crystal; space group; case; theory; remark; result
ordered Ga0.75Al0.25P; P-43m; Ge_Ga, ordered alloy, under the most favorable growth conditions for the defect, Δμ_Ge = 0 eV and Δμ_Ga = -1 eV relative to the elemental phases; r2SCAN with HSE06 band edges; not checked against measurements; "ΔEf(q = +1) with the Fermi energy at the VBM -0.92 eV; ΔEf(q = 0) with the Fermi energy at the VBM 1.19 eV; defect formation energy at mid-gap 0.23 eV"
amorphous indium zinc oxide with an atomic In:Zn ratio of 1:5; -; Zn atom (bonded to 3 O at 1.86 to 1.88 Å), pristine structure from quench run 6; HSE06 on r2SCAN geometries; "such values missed their lab check; a learned potential made the glass"; zinc-67 quadrupolar coupling C_Q 56.3 MHz
a-In–Ga–Zn–O with cation ratio In:Ga:Zn = 4:1:1; -; "Ga atom (bonded to 4 O; to 5 O without the defect; 2.95 Å from the defect) at an O vacancy with one H 4.2 Å away (charge -1; as H on metal; the missing O was bonded to 1 In and 2 Ga; the metals nearest to the vacant site are Zn at 1.7 Å, In at 1.8 Å, In at 2.3 Å, In at 2.4 Å and Ga at 3.5 Å)"; LAK on r2SCAN geometries; "such values missed their lab check; a learned potential made the glass; metals trap two of the electrons, and in HSE06 such forms are almost never as stable as charge +1"; ⁷¹Ga QCC (C_Q) 22.8 MHz
bond scission of adsorbed SiH2 that gives SiH* and H* on iridium (100); -; -; harmonic transition-state theory on RPBE//rev-vdW-DF2; no saddle was found on the path; "log₁₀ of the forward rate constant kf (s⁻¹) at 200 °C 13.0; log₁₀ of the forward rate constant kf (s⁻¹) at 300 °C 13.1; log₁₀ of the forward rate constant kf (s⁻¹) at 400 °C 13.1; log10 of the backward rate constant in site⁻¹ s⁻¹ at 300 °C and unit coverages -1.0"
zinc-blende InP; F-43m; Ru on In's site, in its lowest form at each charge; r2SCAN meta-GGA; "the spin is unsure; one charge would lose its carrier to a band"; "(0/-1) charge transition level above the VBM 1.10 eV; dε(0/-1)/dP, referenced to the VBM 9 meV/GPa; d[EC − ε(0/-1)]/dP 77 meV/GPa"
reaction Ni(iPr-amd)2(g) + SiH4(g) → NiSi(s) + 2 CH3CH(CH3)NCHCH3(g) + 4/3 CH3CCH(g) + 2 HCN(g) + 13/3 H2(g); -; iPr-amd: N,N'-diisopropylacetamidinate; ωB97M-V with measured sublimation enthalpies and rev-vdW-DF2's formation energy of the solid; this method missed its lab check; enthalpy of reaction at 298 K 4.65 eV
Ga on the Si site near the a-SiO2/a-InGaZnO4 heterointerface (interface model 2); -; interface 1, depth 5.7 Å into a-SiO2, 4 oxygen neighbors; r2SCAN meta-GGA; "one site in one model; shallow levels aren't counted"; thermodynamically stable charge state for all Fermi levels in the gap of amorphous InGaZnO4 -1 e
bare Si0.5Ge0.5(100), with buckled dimers (p(2×2)); -; S atom (bonded to H and C, and to Si of the surface) of intact adsorbed EtSH, coverage 0.82 per nm²; r2SCAN ΔSCF on r2SCAN+rVV10 geometries; "not checked against measurements; one random arrangement of the alloy"; "S 2p3/2 core-level shift (CLS) referenced to S bonded to H and C in gas-phase C2H5SH -0.06 eV; initial-state part of the S 2p3/2 shift (relative to S bonded to H and C in gaseous EtSH) 2.75 eV; final-state (screening) part of the S 2p3/2 shift (relative to S bonded to H and C in gaseous EtSH) -2.81 eV"
isolated Ru adatom at the B-type step (triangular microfacet) on Hf(0001); -; -; r2SCAN+rVV10; "the adatom is metastable, as it's lower once it enters or rearranges the surface; the slab's magnetism may be an artefact"; adsorption energy difference between the foot of the step and the terrace (step minus terrace, negative if the step is favored) -1.007 eV
beta-silicon nitride; P63/m; Hf_Si–Mg_Si complex, charge -1, spin 1/2, about Cs symmetry, nucleus: Mg with 4 N at 1.90 to 2.01 Å, part of the defect, 2.01 Å from the atom with the most spin; HSE06 hybrid DFT; the isotropic part lacks core polarization; "isotropic hyperfine constant a(²⁵Mg) 2.63 MHz; ²⁵Mg axial hyperfine parameter b (A∥ = a + 2b) -0.20 MHz"
a-Ga2O3; -; "O atom (neighbours Ga at 1.87 Å (which has 4 O), Ga at 1.93 Å (6 O), Ga at 1.94 Å (3 O); 2.72 Å from the defect) at an O vacancy with one H 3.0 Å away (charge -1; as H on metal; the missing O was bonded to 3 Ga; the metals nearest to the vacant site are Ga at 1.5 Å, Ga at 1.8 Å, Ga at 2.3 Å, Ga at 3.2 Å and Ga at 3.5 Å)"; HSE06 on r2SCAN geometries; "such values missed their lab check; a learned potential made the glass; metals trap two of the electrons"; "¹⁷O quadrupole coupling constant (C_Q) 6.59 MHz; ηQ 0.29"
a-In–Ga–Zn–O with cation ratio In:Ga:Zn = 1:3:2; -; "H atom (neighbours Ga at 1.60 Å (which has 3 O), In at 2.00 Å (4 O); nearest O at 2.51 and 2.65 Å) at an O vacancy holding one H (charge -1; as H on metal; the missing O was bonded to 2 In, 1 Ga and 1 Zn; nearest metals Ga at 2.1 Å, In at 2.2 Å, Zn at 2.2 Å, In at 2.4 Å and Zn at 3.2 Å)"; LAK on r2SCAN geometries; "such values missed their lab check, which had only other elements; a learned potential made the glass; it may ionize in a larger cell; metals trap two of the electrons, and in HSE06 such forms are almost never as stable as charge +1"; "²H quadrupolar coupling constant (C_Q) 0.087 MHz; ηQ 0.16"
α-PbO2-type TiO2 supercell of 16 formula units with 1 Ti replaced by Nd and another 1 by Ta; -; lowest in energy of the arrangements tried, cell shape and volume relaxed; GGA-PBEsol; "the same calculation in r2SCAN+rVV10 missed its lab check; the rutile cell is partly reconstructed; the rutile cell can't hold a distortion that may lower it; the α-PbO2-type cell is partly reconstructed; these methods wrongly put other TiO2 phases below rutile; the α-PbO2-type cell's phonons weren't tested"; relative phase energy E − E(rutile) -58.8 meV per formula unit
SiHCl3(ads) → SiHCl2(ads) + Cl(ads) on MoSi2(112) (tetragonal, Si termination, F precoverage 14.5 nm⁻²); -; 1.24 nm² surface supercell; r2SCAN+rVV10//rev-vdW-DF2; "not checked against measurements; the surface itself rearranges; the layer rearranges into a higher form than its reference, and a lower one may exist; an adsorbed state may be short-lived; the layer has a lower arrangement that the search missed; may include a further rebuilding of the surface"; ΔE of reaction with adsorbates at infinite separation 0.41 eV
clean AlN(10-10); -; "surface Al atom (bonded to 3 N, and to B of the adsorbate; level with the adsorbate-free surface's top heavy atom) beside reacted B2H6 (rearranged), adsorbed at an areal density of 1.08/nm²"; HSE06 ΔSCF on r2SCAN+rVV10 geometries; "its lab check passed, but had no case like this; other products may be lower"; Al 2p3/2 BE shift from the substrate signal 1.46 eV
[CeF3(H2O)4] dissolved in water; -; pentagonal bipyramidal, doublet; B3LYP-D4/C-PCM with 12 explicit outer waters; -; "mean Ce–F bond distance 2.307 Å; d_avg(Ce–OH₂) 2.654 Å; number of hydrogen bonds accepted from the solute by outer-shell water molecules 7; count of accepted hydrogen bonds from outer-sphere water 9"
amorphous SiO2 surface with 4.1 OH groups per nm²; -; "band of the O-H stretch of hydrogen-bonded OH bonded to Si (the highest in wavenumber of 3 such; one mode per cell) at the reacting site after the step O-H* + SiMe3(OMe) → O-SiMe2(OMe)* + CH4, 1.5 nm² supercell"; r2SCAN+rVV10; "not checked against measurements; one small patch, and a learned potential made the glass; the product may have lower forms"; infrared intensity per cell for polarization perpendicular to the surface 12 km/mol
Gd-doped, O-deficient tetragonal Hf0.75Zr0.25O2 (P42/nmc) with Gd on 12.5% of cation sites and compensating vacancies on 3.12% of O sites; -; zero external stress, random alloy modelled by one Hf21Zr7Gd4O62 SQS; HSE06 hybrid DFT; "not checked against measurements; the tetragonal cell is distorted, and is tetragonal only on average; nearer to cubic than to tetragonal"; "shortest axis of the pseudocubic unit cell 5.124 Å; length of the middle pseudocubic axis 5.138 Å; pseudocubic long-axis length 5.181 Å"
amorphous indium gallium oxide with an atomic In:Ga ratio of 1:5; -; "Ga atom (bonded to 4 O; to 5 O without the defect; 2.37 Å from the defect) at an O vacancy (charge 0; the missing O was bonded to 3 Ga; nearest metals Ga at 1.9 Å, Ga at 2.2 Å, Ga at 2.4 Å, Ga at 2.6 Å and Ga at 3.9 Å)"; HSE06 on r2SCAN geometries; "such values missed their lab check; a learned potential made the glass"; ⁷¹Ga QCC (C_Q) 27.8 MHz
alpha-MoO3; Pnma; Au on Mo's site; r2SCAN+rVV10 with HSE06 band edges; -; most positive thermodynamically stable charge state 1 e
monoclinic hafnium oxide; P21/c; C_O–Ti_Hf complex, charge -1, spin 1/2, on the O site with 4 Hf at a mean 2.20 Å, about C1 symmetry, nucleus: Ti with 6 O at 1.93 to 2.36 Å and 1 C at 1.98 Å, part of the defect, 1.98 Å from the atom with the most spin; r2SCAN on HSE06 geometries; this charge is never the stable one; Voronoi spin population of the atom -0.023 electrons
A-type lanthanum oxide; -; N_O–V_La complex, charge -3, spin 1/2, on the O site with 6 La at a mean 2.73 Å, about C1 symmetry, nucleus: O with 3 La at 2.28 to 2.31 Å, 3.44 Å from the atom with the most spin, mean of 2 alike; HSE06 hybrid DFT; -; "oxygen-17 hyperfine interaction tensor eigenvalue closest to zero -0.43 MHz; ¹⁷O HFC principal value Aii (second largest in magnitude) -0.59 MHz; ¹⁷O principal hyperfine coupling constant (largest in magnitude) -4.96 MHz; A_iso^core(¹⁷O) 1.19 MHz"
BP; F-43m; Ca on B's site at the coherent twin boundary on (111), a rotation twin, charge -1; HSE06 on r2SCAN geometries (VASP); "not checked against measurements; uncertain by about 0.005 eV from the potential step across the fault"; "dopant segregation energy at the site closest to the fault plane, taken from the side of the polar fault with the lower dopant energy, negative values meaning segregation is favored -0.038 eV; dopant segregation energy at the most favorable site near the fault, taken from the side of the polar fault with the lower dopant energy, negative values meaning segregation is favored -0.493 eV"
p(2×2) asymmetric-dimer model of clean Si(100); -; one impact of a neutral 50 eV Kr atom, at normal incidence, aiming point 0.1 Å from the highest Si atom, line of incidence 0.10 Å from surface Si and 1.82 Å from Si at a depth of 1.4 Å, substrate at 0 K, when the force on the projectile peaks; RPBE on r2SCAN geometries; "not checked against measurements; one trajectory, not a mean"; E_pot relative to the resting slab plus the isolated projectile 12.52 eV
loss of CH3 from adsorbed Al(CH3)2Cl, giving Al(CH3)Cl* and CH3*, on Al-terminated Al3Ta(110) already carrying 8.6 CH3O per nm²; -; 1.4 nm² surface supercell; rev-vdW-DF2; "this method missed its lab check on clean surfaces' barriers; the layer has a lower arrangement that the search missed; the surface itself rearranges; the layer rearranges into a higher form than its reference, and a lower one may exist; the clean surface was searched harder than the layer; it binds differently on the clean surface; the clean surface's value is doubtful"; ETS(covered) − ETS(clean), both relative to the gas phase 2.32 eV
Sn(CH3)3(NH2) + NH3 → Sn(CH3)2(NH2)2 + CH4 (gas-phase protonolysis); -; -; ωB97M-V//ωB97X-D3(BJ); -; "298 K reaction enthalpy -25.2 kJ/mol; Gibbs free energy change for the reaction at 100 °C and 1 bar -19.6 kJ/mol; Gibbs free energy change for the reaction at 200 °C and 1 bar -18.2 kJ/mol; Gibbs free energy change for the reaction at 300 °C and 1 bar -16.8 kJ/mol; Gibbs free energy change for the reaction at 400 °C and 1 bar -15.4 kJ/mol"
4H-silicon carbide; P63mc; Ga_Si–H_i complex, minimum-energy configuration at every charge state; HSE06 hybrid DFT; "the pair may not be bound; its two charges lie on unlike sites or axes; it may have changed its form; not checked against measurements"; Fermi level above EV at which the stable charge state changes between 0 and -2, with +2% biaxial strain in the (001) plane 2.512 eV
bare, unpassivated amorphous InGaZnO4; -; N atom (bonded to 2 C and Zr, and to Zn of the surface) of intact adsorbed ZrCp(NMe2)3, adsorbed at an areal density of 0.86/nm²; r2SCAN ΔSCF on r2SCAN+rVV10 geometries; "not checked against measurements; one small patch, and a learned potential made the glass; at best metastable, as a reacted form is lower"; "N 1s BE shift relative to the average over 3 N atoms with 2 C and one Zr neighbor in free ZrCp(NMe2)3 molecules 1.43 eV; initial-state part of the N 1s shift (relative to N bonded to 2 C and Zr in gaseous ZrCp(NMe2)3, a mean over 3 such atoms) 2.50 eV; final-state (screening) part of the N 1s shift (relative to N bonded to 2 C and Zr in gaseous ZrCp(NMe2)3, a mean over 3 such atoms) -1.07 eV"
HfZrO4; Pc; F on O's site next to Sc on Hf's site, an ordered alloy, in its lowest form at each charge; HSE06 hybrid DFT; "the supercell may bias an open shell's anisotropy; not checked against measurements"; "strain derivative of the defect formation energy, dE_f/dε, for biaxial tension in the (001) plane, q = -1, EF at the VBM -33 meV/%; strain coefficient of the formation energy for uniaxial stress along [100], tension positive, charge state q = -1, EF = VBM 27 meV/%"
amorphous Ta2O5 with a surface OH density of 4.7 nm⁻²; -; "O atom (in C6H17HfN2O; bonded to H and Hf; accepting 2 H bonds from O) of the adsorbed product of the step O-Hf(NEtMe)3* + H2O → O-Hf(NEtMe)2(OH)* + HNEtMe (earlier: Hf(NEtMe)4 binds at O-H and loses NEtMe as HNEtMe), adsorbed at an areal density of 0.79/nm²"; r2SCAN ΔSCF on r2SCAN+rVV10 geometries; "its lab check passed, but had no case like this; one small patch, and a learned potential made the glass; the surface is metastable, as it has a lower form; the product may have lower forms"; "O 1s binding energy (referenced to the vacuum level of the adsorbate-free surface, calibrated to one measured line) 536.16 eV; O 1s BE shift from the substrate signal 0.93 eV; O 1s CLS in the initial-state approximation, relative to the substrate peak -0.42 eV; final-state term of ΔEB(O 1s) relative to the substrate peak 1.35 eV"
TeO2 (amorphous); -; reaction Te-O + H2O → Te-OH + H-O of one molecule with one Te-O bond, for the bond with the lowest-energy transition state found; rev-vdW-DF2 on r2SCAN+rVV10 geometries; "barely checked against measurements; a learned potential made the glass; probably about 0.2 eV too low, to judge by coupled cluster on molecules; the molecule may have easier ways to react; a higher saddle may lie on the way; includes the molecule's move from another atom, where it may react more easily"; reaction barrier measured from the molecule's most stable state beside the bond 0.46 eV
O on Te's site beside O on Te's site in the same plane in free-standing monolayer 2H-MoTe2; -; -; HSE06 hybrid DFT; "the spin is unsure; may be a broken-symmetry spin state; such sites, shapes and spins missed their lab check"; net magnetic moment from spin at q = -2 2 Bohr magnetons